Calculated properties

Within PBEsol, ordered LaIn<sub>0.5</sub>Ga<sub>0.5</sub>O<sub>3</sub> in R-3 is found to have a ⟨ε<sub>∞</sub>⟩ of 5.001, a directionally averaged long-wavelength refractive index of 2.236 and a refractive index difference n<sub>e</sub> − n<sub>o</sub> of -0.102.
Within HSE06+D3(BJ), trigonal ordered ReS₁.₂₅Se₀.₇₅ in #156 is found to have a formation energy per atom of -0.30 eV per atom.
W<sub>5</sub>V<sub>3</sub> in Im-3m was studied in r2SCAN, where its formation energy per atom equals -0.09 eV per atom.
Within LDA, W<sub>3</sub>Nb in P4/mmm is found to have an electronic DOS in a window of about ±0.2 eV centered on the Fermi energy of 0.379 states/eV per atom, an average band velocity magnitude at E<sub>F</sub> of 8.269 10⁵ m/s, a G<sub>Hill</sub> of 133.2 GPa, a polycrystalline Young's modulus (Hill) of 348.1 GPa, an elastic stiffness c11 of 470.6 GPa and an elastic stiffness c12 of 234.3 GPa.
CdHg2Se2Te in Cmc21 was studied in PET-OMAD-S+D3(BJ) (machine-learned potential), where its bulk modulus B<sub>0</sub> equals 50 GPa.
ordered Ga<sub>1.5</sub>Al<sub>0.5</sub>Se<sub>0.5</sub>TeS<sub>1.5</sub> in Cm was studied in BEEF-vdW (remark: doubtful: it includes the strain energy of another functional's geometry), where its mixing enthalpy with respect to Cm Ga<sub>3</sub>AlSeTe<sub>5</sub> and Cm Ga<sub>3</sub>AlSeS<sub>5</sub> equals 44.24 meV atom⁻¹.
CaLaSi<sub>4</sub> in I-4m2 was studied in r²SCAN+SOC, where its volume equals 21.4 Å³/atom.
ordered Cs<sub>1.5</sub>Na<sub>1.5</sub>As in R-3m was studied in SevenNet-l3i5 (machine-learned potential), where its elastic stiffness c44 equals 6.45 GPa, its Voigt-Reuss-Hill Poisson ratio ν<sub>VRH</sub> equals 0.307, its v<sub>L</sub> (polycrystal) equals 2.525 km s⁻¹, its aggregate shear-wave velocity V<sub>S</sub> equals 1.332 km s⁻¹ and its Debye temperature Θ<sub>D</sub> from the average sound velocity equals 128.1 K.